Simulation summary

| Crystal | Space group | Case | Functional | Remark | Specific surface energy [J/m²] | experimental value |
|---|---|---|---|---|---|---|
| (100)-oriented Mg₅Se₂Te₃ surface | C2/m, No. 12 | 9.2 Å film | r2SCAN | - | 0.35 | - |
| (101̄0)-oriented CrMoC₂ surface | P3̄m1, No. 164 | 9.7 Å film | PBEsol | doubtful | 2.46 | - |
| In | I4/mmm | (100) surface, 6.7 Å film | LDA | doubtful: it includes the strain energy of another functional's geometry | 0.56 | In (I4/mmm): mean surface energy 0.674 J/m² (high temperature, near melting point) |
| (010)-oriented ZnCdO₂ surface | Cm, No. 8 | 8.5 Å film | r2SCAN | - | 0.96 | - |
| ZnSnN2 | Pca21 | (100) surface, 11.8 Å film | PBE+D3(BJ) | doubtful: it includes the strain energy of another functional's geometry | 1.43 | - |
| BeSnAs2 | R3m | (11-20) surface, 3.9 Å film | PET-MAD-S 1.6 (machine-learned potential) | - | 0.60 | - |
| (112̄0)-oriented MgGeN₂ surface | R3m, No. 160 | 6.4 Å film | PBEsol | - | 1.26 | - |
| (111)-oriented Fe₃Ge surface | Pm3̄m, No. 221 | 6.3 Å film | MACE-MPA-0 (machine-learned potential) | - | 1.64 | - |
| rock-salt TiN | Fm-3m | (110) surface, 10.4 Å film | PBE | doubtful: it includes the strain energy of another functional's geometry | 2.66 | - |
| (112̄0)-oriented Al₅P₄As surface | R3m, No. 160 | 7.8 Å film | r2SCAN | doubtful: it includes the strain energy of another functional's geometry | 0.98 | - |
| (112̄0)-oriented WHfN₂ surface | P6̄m2, No. 187 | 5.9 Å film | PET-MAD-S 1.6 (machine-learned potential) | - | 2.66 | - |
| (001)-oriented Be₂Na₂O₃ surface | P2₁/c, No. 14 | 12.3 Å film | r2SCAN | - | 0.91 | - |